tetragonal GeO2, point defect Mo_Ge by HSE06 => distance from the Mo atom to its nearest neighbour, O (charge -1) 2.03 Å, displacement of the Mo atom from the lattice site (charge -1) 0.00 Å
cuprite (Cu2O), point defect Mo_Cu by r2SCAN (remark: this charge state isn't settled) => distance from the Mo atom to its nearest neighbour, O (charge +2) 1.99 Å, displacement of the Mo atom from the lattice site (charge +2) 0.28 Å
alpha-Al2O3 (space group #167), point defect Mo_i by HSE06 => distance from the Mo atom to its nearest neighbour, O (charge +6) 1.75 Å, distance from the Mo atom to its nearest neighbour, O (charge +2) 2.07 Å, distance from the Mo atom to its nearest neighbour, O (charge +1) 2.11 Å, distance from the Mo atom to its nearest neighbour, O (charge 0) 2.17 Å, distance from the Mo atom to its nearest neighbour, O (charge -2) 2.16 Å
tetragonal PbTiO3 (space group #99), point defect Mo_Ti by DD-RSH-CAM => distance from the Mo atom to its nearest neighbour, O (charge +2) 1.69 Å, displacement of the Mo atom from the lattice site (charge +2) 0.15 Å, distance from the Mo atom to its nearest neighbour, O (charge +1) 1.69 Å, displacement of the Mo atom from the lattice site (charge +1) 0.09 Å, distance from the Mo atom to its nearest neighbour, O (charge 0) 1.82 Å, displacement of the Mo atom from the lattice site (charge 0) 0.16 Å
wurtzite BeO, point defect Mo_i by r2SCAN (remark: the guest may have taken a host atom's site) => distance from the Mo atom to its nearest neighbour, O (charge +5) 1.71 Å, distance from the Mo atom to its nearest neighbour, O (charge +4) 1.84 Å
rutile TiO2 (space group P42/mnm), Mo on Ti's site by DD-RSH-CAM => distance from the Mo atom to its nearest neighbour, O (charge +2) 1.86 Å, displacement of the Mo atom from the lattice site (charge +2) 0.02 Å, distance from the Mo atom to its nearest neighbour, O (charge +1) 1.88 Å, displacement of the Mo atom from the lattice site (charge +1) 0.02 Å, distance from the Mo atom to its nearest neighbour, O (charge 0) 1.98 Å, displacement of the Mo atom from the lattice site (charge 0) 0.00 Å
YAG (Y3Al5O12), point defect Mo_i by r2SCAN => distance from the Mo atom to its nearest neighbour, O (charge +6) 1.77 Å, distance from the Mo atom to its nearest neighbour, O (charge +5) 1.78 Å, distance from the Mo atom to its nearest neighbour, O (charge +4) 1.88 Å, distance from the Mo atom to its nearest neighbour, O (charge +3) 2.00 Å, distance from the Mo atom to its nearest neighbour, O (charge +2) 1.99 Å, distance from the Mo atom to its nearest neighbour, O (charge +1) 2.08 Å
sinoite (Si2ON2), point defect Mo_Si by HSE06 => distance from the Mo atom to its nearest neighbour, O (charge +2) 1.78 Å, displacement of the Mo atom from the lattice site (charge +2) 0.05 Å, distance from the Mo atom to its nearest neighbour, O (charge +1) 1.81 Å, displacement of the Mo atom from the lattice site (charge +1) 0.12 Å, distance from the Mo atom to its nearest neighbour, O (charge 0) 1.84 Å, displacement of the Mo atom from the lattice site (charge 0) 0.23 Å